Computed values

- RhSi(010) (MnP prototype) with randomly placed, subsequently annealed O atoms at an areal density of 15.6 per nm², mean of 2 samples, 142 Å² surface cell: r2SCAN + Boltzmann transport (remark: this method missed its lab check on pure metals) 1 − p, with p the Fuchs specularity parameter (0 for specular reflection) 0.917, surface-scattering contribution to the resistivity–thickness product per surface, thick-film limit, averaged over current directions 182.58 μΩ cm nm, one surface's contribution to (ρ − ρ_0)d in a thick film with current along [100] 321.16 μΩ cm nm, one surface's contribution to (ρ − ρ_0)d in a thick film with current along [001] 45.54 μΩ cm nm
- RhAl in #221, free-standing (110) slab, 0.63 nm thick,, 3 atomic layers, with 8 H atoms/nm² adsorbed in an ordered layer on the top face, 300 K, current along [001]: RPBE on rescaled r2SCAN geometries (remark: not checked against measurements) ballistic electrical conductance per unit width with a rigid -0.2 eV shift of the Fermi level 6.14 G₀/nm, ballistic electrical conductance per unit width with a rigid -0.1 eV shift of the Fermi level 5.95 G₀/nm, ballistic electrical conductance per unit width with a rigid +0.1 eV shift of the Fermi level 5.91 G₀/nm, ballistic electrical conductance per unit width with a rigid +0.2 eV shift of the Fermi level 5.69 G₀/nm
- beta-Si3N4 in P63/m, Ge on N's site, on the N site with 3 Si neighbours at a mean 1.73 Å, net spin 0 μB at charge +1 and 1 μB at charge 0: DFT (r2SCAN) (remark: one charge is never the lowest (negative U); this method missed its lab check) charge-state transition level (1+/0) referenced to the VBM 2.75 eV, charge-state transition level (1+/0) under the CBM 2.24 eV
- Ta(C2H4)I4* on Al-terminated Al3Ta(110): r2SCAN+rVV10//rev-vdW-DF2 (remark: the same calculation in rev-vdW-DF2 missed its lab check) formation energy ΔE_f with respect to solid tantalum and gaseous CH4, HI and H2 -3.19 eV
- surface reaction SiH2F_ads → SiH2_ads + F_ads on single-crystal Ru(0001): rev-vdW-DF2 (remark: not checked against measurements) reaction energy relative to isolated adsorbed species, without coadsorbate interactions 1.09 eV
- amorphous In-Ga-Zn oxide (In:Ga:Zn = 5:1:3), O atom (bonded to 2 In and 1 Ga; 2.54 Å from the defect) at an O vacancy (charge +2; the missing O was bonded to 3 In; nearest metals In at 2.1 Å, In at 2.4 Å, In at 2.5 Å, Ga at 3.1 Å and Zn at 3.5 Å): DFT (r2SCAN) (remark: not checked against measurements; a learned potential made the glass; without the cell's charged background, about 0.2 eV higher per unit of positive charge; with the core hole its sign may differ) initial-state ΔBE(O 1s) vs. the O mean in the defect-free film 0.02 eV, initial-state O 1s core-level shift (CLS) from the same atom's binding energy in the pristine structure 0.38 eV
- surface reaction RhO(CH2CHCHCH2)_ads → Rh(CH2CHCHCH2)_ads + O_ads on single-crystal Rh(211): optB88-vdW//rev-vdW-DF2 (remark: this method puts whole depositions too far uphill) reaction energy relative to isolated adsorbed species, without coadsorbate interactions -0.27 eV
- h-BN-like layered hexagonal ZnO (layers held flat), clamped to the wurtzite phase's (0001) plane at +1% biaxial strain: DFT (PBEsol) (remark: not checked against measurements) total energy relative to the wurtzite-structure film 198.6 meV per formula unit
- a-SiN:H with 20 at.% H (Si44N62H26 model), reaction Si-H + CH3OH → Si-OCH3 + H2 of one molecule with one Si-H bond, at one 1.48 Å bond picked as typical, with the attacked Si bonded to 1 H and 3 N, and the leaving H to 1 Si, at the transition state: r2SCAN+rVV10 (remark: the glass is a bond-switching model) imaginary wavenumber ν̃‡ with the spectator glass atoms fixed 776 cm^-1, distance of the departing hydrogen atom from the attacked silicon atom 1.70 angstrom, Si–O distance (attacked atom to the molecule's O) 1.97 angstrom, distance between the attacking molecule's oxygen and the transferring hydrogen 1.36 angstrom, separation between the leaving and transferred hydrogen atoms 0.89 angstrom
- amorphous In-Ga-Zn-O (In:Ga:Zn = 1:1:4), O atom (bonded to 1 Ga and 3 Zn; 3.01 Å from the defect) at an O vacancy holding one H (charge +1; as H on metal; the missing O was bonded to 4 Zn; nearest metals Zn at 2.1 Å, Zn at 2.3 Å, Zn at 2.4 Å, Zn at 2.6 Å and Zn at 3.3 Å): LAK on r2SCAN geometries (remark: such values missed their lab check; a learned potential made the glass; includes a lasting rearrangement of the glass) ¹⁷O C_Q -1.02 MHz
- α-Al2O3 in #167, palladium at the aluminum position (Pd_Al), charge +1, no free-carrier scattering, 1e20 defects/cm³, averaged over directions: HSE06 (partly with r2SCAN force constants) + T-matrix and Boltzmann transport (remark: the same calculation in r2SCAN missed its lab check on dopants that give free carriers; the defect's scattering is probably a little low) LTC at 300 K with the defect modelled solely by changes in interatomic force constants 35.0 W/mK
- clean W(110), HfCl4 adsorbed on a full inhibitor layer of trichloro(propyl)silane (bound by Si(nPr)Cl3 → SiC3H7* + 3 Cl*; 1.3 per nm²), 1.48 nm² cell: optB88-vdW//r2SCAN+rVV10 (remark: not checked against measurements) molecular adsorption energy (negative if bound) -0.98 eV
- gaseous dichlorodioxotungsten (WO2Cl2), W atom (bonded to 2 O and 2 Cl), isolated molecule: HSE06 ΔSCF on r2SCAN+rVV10 geometries (remark: its lab check passed, but lacked some of these elements; its calibration, in a metal, may not carry over; less sure for a transition metal in a compound) W 4f7/2 CEBE (vs. vacuum, calibrated to one measured line) 42.83 eV
- AlSb in #216, tellurium at the antimony position (Te_Sb), charge +1, no free-carrier scattering, 1e20 defects/cm³: HSE06 (partly with r2SCAN force constants) + T-matrix and Boltzmann transport (remark: the same calculation in r2SCAN missed its lab check on dopants that give free carriers) lattice thermal conductivity κ_L at 300 K in the mass-only approximation for defect scattering 67.9 W/mK
- glassy Ga2O3, Ga atom (bonded to 5 O; 2.51 Å from the defect) at interstitial H (charge -1; as a hydroxyl; nearest metals Ga at 2.5 Å, Ga at 2.5 Å, Ga at 2.8 Å, Ga at 3.0 Å and Ga at 3.0 Å): DFT (r2SCAN) (remark: such values missed their lab check; a learned potential made the glass; metals trap two of the electrons, and in HSE06 such forms are almost never as stable as charge +1; includes a lasting rearrangement of the glass) nuclear quadrupole coupling constant C_Q of ⁷¹Ga -19.3 MHz, electric field gradient asymmetry parameter 0.87
- gas-phase dissociative ionization e⁻ + BF3(OMe2) → BF3⁺ + Me2O + 2 e⁻: CCSD(T)//ωB97X-D3(BJ) (remark: not checked against measurements) thermodynamic energy threshold E_thr at 0 K 16.24 eV
- dissociation of Al(CH3CH(CH2)CH3)2F* into Al(CH3CH(CH2)CH3)2* and F* on Al/Ni-terminated NiAl(110): RPBE//rev-vdW-DF2 (remark: this method puts whole depositions too far uphill) reaction energy relative to isolated adsorbed species, without coadsorbate interactions 0.46 eV
- BBB* → B2* + B* on the Al-terminated Al3Ti(110) surface: optB88-vdW//rev-vdW-DF2 (remark: not checked against measurements; the surface itself rearranges) reaction energy relative to isolated adsorbed species, without coadsorbate interactions 0.71 eV
- tetragonal BaTiO3, interstitial molybdenum (Mo_i): hybrid DFT (HSE06) (remark: the perfect host is probably unstable at 0 K; a lower state may be missing; less sure for a partly filled d or f shell; the host's gap is unsure; this method missed its lab check) charge-state transition level (5+/4+) referenced to the VBM 1.81 eV, charge-state transition level (5+/4+) under the CBM 1.55 eV, charge-state transition level (4+/3+) referenced to the VBM 2.14 eV, charge-state transition level (4+/3+) under the CBM 1.22 eV, charge-state transition level (3+/2+) referenced to the VBM 2.47 eV, charge-state transition level (3+/2+) under the CBM 0.90 eV
- gaseous MoH(CH3O)Cl4: ωB97X-D3(BJ) dipole moment μ 2.96 D
- amorphous In-Ga-Zn-O (In:Ga:Zn = 5:1:6), O atom (bonded to 2 In and 2 Zn; 2.96 Å from the defect) at an O vacancy (charge 0; the missing O was bonded to 1 In and 3 Zn; nearest metals In at 1.5 Å, Zn at 1.8 Å, Zn at 1.9 Å, Zn at 2.6 Å and Zn at 3.0 Å): HSE06 on r2SCAN geometries (remark: such values missed their lab check; a learned potential made the glass) ¹⁷O C_Q -3.08 MHz
- V + Sb system (two neutral atoms in free space), lowest electronic state found, relative to the separate atoms: scalar-relativistic CCSD(T) (remark: not checked against measurements) pair interaction energy at an interatomic distance of 2.2 Å -1.188 eV
- RuAl in #221, vacancy-mediated migration of lithium, on Al's site, paired with a vacancy of Al: PBEsol on r2SCAN geometries (remark: the same calculation in r2SCAN missed its lab check; a structure wasn't relaxed in its final electronic state; an upper bound; the vacancy wasn't relaxed in its final electronic state) diffusion activation energy at constant vacancy concentration 2.92 eV
- Ti + Mn system (two neutral atoms in free space), lowest electronic state found, classical scattering by the repulsive part of the potential, Ti striking Mn at rest, by laboratory energy: scalar-relativistic r2SCAN (remark: not checked against measurements) S_n(E = 187 eV) 259 eV Å², S_n(E = 561 eV) 493 eV Å², S_n(E = 1871 eV) 917 eV Å², S_n(E = 5614 eV) 1360 eV Å²